Computed values

tetragonal AgInSe2, (110) surface plane, 8.6-Å-thick slab by PBEsol => calculated band gap 1.1 eV; vs experiment: bulk AgInSe2 (chalcopyrite, I-42d): band gap = 1.24 eV (direct)
Ga2AlP2As (space group P3m1, #156), Mg_Al, on 1 of 4 sublattice sites by PBEsol+D3(BJ) => substitutional energy 1.0 eV
BiSbI6 (space group P312, #149) by PET-MAD-S 1.6+D3(BJ) (machine-learned potential) => lowest optical-branch frequency at the BZ center (negative for an imaginary mode) 31.38 1/cm
Ga3PAs2 (space group P3m1), neutral P vacancy (site 1 of 2), 36-atom cell by rSCAN => calculated E_LUMO − E_HOMO 0.000 eV